Computed values

1. bare ruthenium(0001), reaction MeSH → CH3S* + H* (by C-H scission; MeSH = methanethiol), 1.01 nm² surface unit cell, gas-phase pressure of 10 Pa: transition-state theory on rev-vdW-DF2//r²SCAN+rVV10 (remark: this method missed its lab check on sticking probabilities; assumes that the H is carried off; with estimated vibrations) log10(r_net / s⁻¹) per site at 150 °C, competing reactions neglected 4.6, log10(r_net / s⁻¹) per site at 250 °C, competing reactions neglected 4.5, log10(r_net / s⁻¹) per site at 350 °C, competing reactions neglected 4.5, log10(r_net / s⁻¹) per site at 450 °C, competing reactions neglected 4.4
2. Mn solute at the Ir Σ5(210)[001] STGB (fcc), with 1.21 solute atoms per square nanometre: r2SCAN (remark: this method missed its lab check; the functionals disagree on the sign) solute segregation energy from its most stable site in bulk Ir to the most favourable segregation site (negative for exothermic segregation) -0.11 eV
3. a free-standing (100) film of 6 cation layers cut from rutile (P42/mnm) SnO2, 2×1 cell, with 1 × (O replaced by 2 Cl) on each face per 30 Å² cell: r²SCAN+rVV10 (remark: not checked against measurements) layer-averaged bond length for cation layer 1 (layer 1 outermost, both faces averaged) 2.152 angstrom, layer-averaged bond length for cation layer 2 (layer 1 outermost, both faces averaged) 2.063 angstrom, layer-averaged bond length for cation layer 3 (layer 1 outermost, both faces averaged) 2.062 angstrom
4. monoclinic HfO2 [P21/c], Si_Hf-V_O associate, charge 0, on the O site with 3 Hf at 2.04 to 2.14 Å, atom: O with 1 Si at 1.70 Å and 2 Hf at 2.11 to 2.20 Å, 1.7 Å from the defect: HSE06 ΔSCF on r²SCAN geometries (remark: such values missed their lab check) O 1s XPS chemical shift vs. the equivalent site in the defect-free crystal 0.49 eV, O 1s BE shift referenced to the mean over O sites in the pristine host 0.23 eV
5. methylated amorphous SiO2 with 2.8 Si-CH3/nm² and 1.4 OH/nm² (model of SiOCH), inhibitor layer of hexamethyldisilazane (bound by SiMe3(NHSiMe3) + H* → SiC3H9* + SiC3H11N), supercell area of 1.45 nm²: ωB97M-V//r²SCAN+rVV10 (remark: r2SCAN+rVV10 missed its lab check on layers' densities and losses; another form might fill its gaps; one patch of a glass that a learned potential made; the slab may have a lower form) differential reaction energy per molecule between coverages of 0 and 0.7 nm⁻² -0.84 eV, differential reaction energy per molecule between coverages of 0.7 and 1.4 nm⁻² 0.33 eV
6. amorphous phase of In-Ga-Zn-O with 1:2:1 cation stoichiometry, O atom (bonded to 2 In and 1 Ga; 3.62 Å from the defect) at an O vacancy holding one H (charge +1; as H on metal; the missing O was bonded to 2 In and 1 Ga; nearest metals In at 2.0 Å, In at 2.1 Å, Ga at 3.0 Å, In at 3.3 Å and Zn at 3.3 Å): HSE06 on r²SCAN geometries (remark: such values missed their lab check; a learned potential made the glass) C_Q(¹⁷O) 5.13 MHz
7. underdense amorphous InGaZnO4 of density 5.53 g/cm³, Zn atom (bonded to 6 O at 1.87 to 2.37 Å), quenched structure 5, no defects: HSE06 on r²SCAN geometries (remark: such values missed their lab check; a learned potential made the glass) ⁶⁷Zn quadrupolar coupling constant C_Q -39.1 MHz
8. Cu [Fm-3m], slip by 1/2[1-10] on (111): LDA on r²SCAN geometries (remark: not checked against measurements) unstable stacking fault energy γ_usf with relaxation only normal to the slip plane 614 mJ/m²
9. gas-phase dissociative electron attachment e⁻ + HfCl3(NHMe) → HfCl3 + NHMe⁻: PBE0-D3(BJ)//ωB97X-D3(BJ) (remark: not checked against measurements) thermochemical threshold at 0 K 4.03 eV
10. gas-phase reaction BPh3 → BPh2 + Ph: a collision-limit estimate on PBE0-D3(BJ) (remark: not checked against measurements) log10 of an upper bound on the high-pressure rate constant in s⁻¹ at 200 °C -31.1, log10 of an upper bound on the high-pressure rate constant in s⁻¹ at 300 °C -22.0, log10 of an upper bound on the high-pressure rate constant in s⁻¹ at 400 °C -15.5
11. aqueous 1:1 reaction of [Fe(H2O)6]³⁺ with the S2O3²⁻ anion yielding [Fe(S2O3)(H2O)5]⁺ plus H2O, ligand, in any protonation state: thiosulfate: PBE0-D3(BJ)/SMD//B3LYP-D4 with 12 explicit outer waters (remark: the same calculation in ωB97M-V/SMD missed its lab check; the method's mean absolute error on like measurements is 2.2 log units) log K for binding at 25 °C 5.5
12. wet-etch step in which aqueous OH⁻ cleaves the Si-Si dimer bond of SiF-Si on the H-capped nine-atom Si(100) cage representing silicon, associative attack at 1 molar etchant, with 3 more water molecules included explicitly: LC-ωPBE-D3(BJ)/SMD//B3LYP-D4 (remark: this method missed its lab check) Δ‡G at 25 °C (greatest increase from the reactants or any preceding local minimum) 42.5 kJ mol⁻¹, log10(k_Eyring/s⁻¹) per bond at 25 °C with 1 mol/L etchant 5.3
13. aqueous conversion of [In(C6H5O2)(H2O)5]²⁺ (octahedral, singlet, ligand bound by 1 phenolic O, protonated at phenolic O) to [In(C6H5O2)(H2O)4]²⁺ (octahedral, singlet, ligand bound by 1 phenolic O and 1 phenolic OH, protonated at coordinated phenolic O), balanced by liquid water; ligand, in any protonation state: catecholate: LC-ωPBE-D3(BJ)/SMD//B3LYP-D4 with no outer waters (remark: not checked against measurements) standard Gibbs energy change at 25 °C -9.8 kJ mol⁻¹
14. amorphous In-Ga-Zn oxide (In:Ga:Zn = 4:2:3), In atom (bonded to 5 O; to 6 O without the defect; 2.41 Å from the defect) at an O vacancy (charge +2; the missing O was bonded to 2 In, 1 Ga and 1 Zn; nearest metals Zn at 2.0 Å, In at 2.3 Å, In at 2.4 Å, Ga at 2.5 Å and Ga at 2.7 Å): r2SCAN (remark: such values missed their lab check, which had only other elements; a learned potential made the glass; the sign means little, as η is near 1) indium-115 quadrupolar coupling C_Q -138 MHz, asymmetry parameter of the nuclear quadrupole interaction 0.95
15. gaseous Cu(acac)2, name: bis(acetylacetonato)copper: ωB97X-D3(BJ) Hirshfeld charge of the copper atom 0.65 e, Hirshfeld charge on each acetylacetonato ligand -0.32 e, Hirshfeld spin population on the Cu atom 0.70, Hirshfeld spin population on each acetylacetonato ligand 0.15
16. first intermediate in the aqueous cleavage of the Si-N bond of SiF3-N(SiH3)2 (a cluster model of silicon nitride) by F⁻ with NH4⁺, 3 further explicit waters, etchant at 1 mol/L, its parts already together, associative path; at this point: adduct: B3LYP-D4/C-PCM internuclear distance of the scissile Si–N bond to the leaving group 1.731 angstrom
17. GaCl3 adsorbed on clean Ge(100)-(2×2), primitive cell, buckled dimers, non-dissociative adsorption, θ = 0.78 nm⁻²: r²SCAN+rVV10 energy cost of deforming the surface to its adsorbed geometry 0.67 eV, E(adsorbate in adsorbed geometry) − E(relaxed free adsorbate) 2.01 eV, interaction energy of the strained adsorbate and surface in the distortion/interaction analysis -4.95 eV, nonlocal correlation contribution to the adsorption energy (dispersion) -0.32 eV, ΔZPE of adsorption 0.01 eV, highest harmonic vibrational frequency of the adsorbate 425 cm-1
18. HfO2 (polar orthorhombic, No. 29) doped with Si and Ti on 3.12% and 3.12% of the cation sites respectively, unstressed, one Hf30SiTiO64 special quasi-random structure, single-domain, long axis labelled 1, positive 3 along the polarization relative to the fluorite parent phase: PBEsol (remark: not checked against measurements) elastic constant C11 303 GPa, elastic constant C22 363 GPa, elastic constant C33 374 GPa, elastic constant C23 119 GPa, elastic constant C13 87 GPa, elastic constant C12 107 GPa
19. the aqueous equilibrium [Mn(H2O)6]²⁺ + HPO4²⁻ ⇌ [Mn(HPO4)(H2O)5] + H2O, ligand, in any protonation state: phosphate: ωB97M-V/SMD//B3LYP-D4 with no outer waters (remark: this method missed its lab check; the method's mean absolute error on like measurements is 8.1 log units) log K for binding at 25 °C 11.7, standard Gibbs energy of reaction (Δ_rG°) at 25 °C -66.9 kJ mol⁻¹
20. otherwise clean Si(001)-2×1 with one Ge atom occupying the closest equivalent top site that is not bonded to the site, reaction SiH2* → SiH* + H* (decomposition of an adsorbed fragment; the group's H moves to a surface Si atom that is two bonds from its site) bridging the two atoms of one dimer (Si and Si), surface supercell of 2.36 nm²: r²SCAN+rVV10 (remark: not checked against measurements; the path was followed in a higher electronic state) reaction energy (negative = exothermic) 0.07 eV
21. the gas-phase dissociative electron attachment e⁻ + As(SiMe3)Cl2 → As(SiMe3)Cl + Cl⁻: PBE0-D3(BJ)//ωB97X-D3(BJ) (remark: not checked against measurements) thermochemical threshold at 0 K -0.27 eV
22. ZrO2:Ti (Pca2₁, Ti on 12.5% of cation sites), (001) film, equibiaxial strain 0%, one SQS realization, cell contents Zr28Ti4O64: PBEsol (remark: not checked against measurements) direction-averaged clamped-strain static permittivity 32.3, out-of-plane static dielectric constant at fixed strain 35.9, mean optical dielectric constant 5.77, long-axis (a) static dielectric constant, strain-clamped 25.5, ε_22(0), electronic plus ionic, at fixed strain 35.5, static relative permittivity ε_r along the polar c-axis at constant strain 35.9
23. rutile TiO2 with 1 Sr for Ti and 2 interstitial H in 16 formula units, lowest arrangement found, stress-free, space group P1, the ideal rutile cell's axes a ≤ b, single domain at 0 K and fixed strain: PBEsol (remark: the same calculation in r2SCAN+rVV10 missed its lab check; the rutile cell can't hold a distortion that may lower it; undoped rutile TiO2 comes out much too soft) lowest principal static k-value 98.2, second-largest eigenvalue of the total (electronic + ionic) dielectric tensor 120, largest principal component of the total (electronic + ionic) static dielectric tensor 190
24. charge-compensated Y/Ce co-doped polar orthorhombic ZrO2 (Pca2_1) with Y on 12.5% and Ce on 6.25% of cation sites and vacancies on 3.12% of O sites, stress-free, Zr26Y4Ce2O62 SQS supercell, one configuration: r2SCAN (remark: not checked against measurements; the polar phase is strongly distorted) mean optical dielectric constant 4.99